DFT results

Compound; Case; Functional; Quadrupole coupling eQVzz/h of ⁷³Ge [MHz]; Field-gradient asymmetry η; Net spin on the atom (in its Voronoi cell) [electrons]
rutile GeO₂; Si–Ga complex (SiGe–GaGe), charge 0, spin 1/2, about Cs symmetry, nucleus: Ge with 6 O at 1.88 to 1.93 Å, 4.29 Å from the atom with the most spin; HSE06; 15.7; 0.44; -0.001